Calculated properties

MACE-MPA-0 (machine-learned potential) run on monoclinic Pt4CuSn [C2/m] finished: atomic volume = 15.9 Å³ per atom
PBEsol run on Ba4LiCu2AgAs4 [Cm] finished: atomic volume = 29.8 Å³ per atom
r²SCAN run on rhombohedral calcium ruthenium trioxide (CaRuO3) [R-3c] (remark: doubtful) finished: elastic constant C44 = 16.26 GPa, maximum atom-resolved spin moment = 1.264 μB, polycrystalline Poisson's ratio ν (Hill average) = 0.402, polycrystalline P-wave velocity = 6.740 km s⁻¹, isotropic aggregate V_S = 2.724 km s⁻¹, θ_D^el = 407.8 K [experiment: CaRuO3 (Pnma): Debye temperature = 370 K (calorimetric, from low-temperature T^3 term, 3 to 10 K)]
r²SCAN+rVV10 run on Sc4TiIn5 [P4/mmm], (101) surface, 9.3 Å film (remark: doubtful: it includes the strain energy of another functional's geometry) finished: surface energy γ = 1.54 J/m²
HSE12s run on (10-11) rhombohedral Mo3N2 surface [R-3m], 7.3 Å film finished: near-Fermi-level density of states (DOS, window half-width ≈ 0.2 eV) = 0.416 states/eV per atom
HSE06 run on (10-10) hexagonal Pt2Pd7 surface [P-62m], 6.6 Å film finished: electron work function = 5.54 eV
SevenNet-l3i5 (machine-learned potential) run on tetragonal Ta2Pd3 [I4/mmm] finished: K_0 = 180 GPa
LDA run on (0001) hexagonal Cu2Sn3 surface [P63/mmc], 6.3 Å film finished: electron work function = 4.28 eV
PBEsol run on monoclinic BaAg2GeSe3S [Cm] (remark: doubtful: the cell and its end members may not have kept one structure) finished: enthalpy of mixing ΔH_mix from the I-42m end members BaAg2GeS4 and BaAg2GeSe4 = 4.120 meV per atom
r²SCAN run on Y2Co2In [C2/c] finished: polycrystalline P-wave velocity = 3.810 km s⁻¹, isotropic aggregate V_S = 2.116 km s⁻¹, θ_D^el = 257.0 K
r²SCAN run on Ba3Al2Ge2 [Immm] finished: lattice constant a = 4.347 Å, unit cell dimension b = 5.155 Å, c-axis length = 20.01 Å, density = 4.527 g/cm^3, mean nearest-neighbor separation = 2.998 Å, minimum distance between any two atoms = 2.587 Å
r²SCAN+rVV10 run on monoclinic Ba2CoB2O6 [C2/m] (remark: not the ground state) finished: maximum atom-resolved spin moment = 2.663 μB
HSE03 run on HfS2Cl2, Te incorporated on the Cl sublattice in a sheet, 1 in 12 (remark: doubtful) finished: CBM depth below vacuum = 5.11 eV
LDA run on Mg3Pb5S8 [Amm2], Bi substituting for Mg (site 1 of 2), 1 in 6 (remark: doubtful: it includes the strain energy of another functional's geometry) finished: energy of substitution = 2.71 eV
r²SCAN+D3(BJ)-ATM run on (001) monoclinic CsAu2F7 surface [C2/c], 12.6 Å film finished: surface energy γ = 0.17 J/m²
r²SCAN run on HfPt2, (101)-oriented slab, about 13 Å thick ({301} on the underlying tetragonal axes), with Ni for the outermost Pt finished: near-Fermi-level density of states (DOS, window half-width ≈ 0.2 eV) = 0.481 states/eV per atom
PBEsol run on (010) orthorhombic Ba2PtAuAl4 surface [Amm2], 8.5 Å film finished: near-Fermi-level density of states (DOS, window half-width ≈ 0.2 eV) = 0.565 states/eV per atom
rev-vdW-DF2 run on W3GaAl3Ge2 [C2] finished: near-Fermi-level density of states (DOS, window half-width ≈ 0.4 eV) = 0.350 states/eV per atom
r²SCAN+SOC run on cubic Ti3Sn [Pm-3m], In incorporated on the Sn sublattice, 1 in 8 (remark: doubtful: it includes the strain energy of another functional's geometry) finished: energy of substitution = 0.52 eV
PET-MAD-S 1.6+D3(BJ) (machine-learned potential) run on orthorhombic HgZn3STe3 [Amm2], neutral vacant Te site (next to 4 Zn), 32-atom cell, from the pure elements finished: energy of formation = 3.61 eV
HSE06 run on hexagonal ZrRhSn [P-62c], Ag incorporated on the Rh sublattice (9-fold site), 1 in 12 finished: energy of substitution = 2.86 eV
HSE06+D3(BJ) run on monoclinic Mg3Sn2ZnO6 [Pm], N incorporated on the O sublattice (next to 1 Mg and 3 Sn), 1 in 24 (remark: doubtful: it includes the strain energy of another functional's geometry) finished: energy of substitution = 4.25 eV
r²SCAN+rVV10 run on orthorhombic La5Ru2Au [Fmmm], Ni incorporated on the Ru sublattice, 1 in 8 finished: near-Fermi-level density of states (DOS, window half-width ≈ 0.4 eV) = 0.921 states/eV per atom
PBEsol run on (100) orthorhombic MgHg2S3 surface [Cmc21], 6.1 Å film finished: ionization potential = 6.15 eV
PBEsol run on tetragonal BaCaPb2Sn4O12 [P4/mmm] (remark: doubtful: the cell and its end members may not have kept one structure) finished: enthalpy of mixing ΔH_mix from the P4/mmm end members BaPbSn2O6 and CaPbSn2O6 = 2.770 meV per atom
r²SCAN+rVV10 run on trigonal PbB2O3F2 [P31m] finished: directionally averaged hole effective mass (harmonic mean) = 1.716 m_e
PBEsol run on monoclinic CoPdB2 [P21/c] finished: near-Fermi-level density of states (DOS, window half-width ≈ 0.4 eV) = 0.467 states/eV per atom
TM run on (100) monoclinic TlInSe surface [C2/m], 21.6 Å film (remark: doubtful: it includes the strain energy of another functional's geometry) finished: surface energy γ = 0.30 J/m²
r²SCAN run on Y2CuGa, (110)-oriented slab, about 7 Å thick, with Au for the outermost Ga finished: near-Fermi-level density of states (DOS, window half-width ≈ 0.2 eV) = 0.758 states/eV per atom
r²SCAN+rVV10 run on (10-11) trigonal Ni2H surface [P-3m1], 9.6 Å film finished: near-Fermi-level density of states (DOS, window half-width ≈ 0.2 eV) = 0.873 states/eV per atom, spin polarization near E_F = -60.91 %, maximum atom-resolved spin moment = 0.814 μB
r²SCAN run on tetragonal ZrWCoSi2 [I-4m2], Mo incorporated on the W sublattice, 1 in 5 finished: near-Fermi-level density of states (DOS, window half-width ≈ 0.4 eV) = 0.623 states/eV per atom, spin polarization near E_F = -13.52 %, net spin magnetic moment per cell = 10.63 μB, maximum atom-resolved spin moment = 1.567 μB
rMS-RPBEl run on CsCl-type YIn, Ta incorporated on the Y sublattice, 1 in 16 (remark: doubtful: it includes the strain energy of another functional's geometry) finished: energy of substitution = 3.00 eV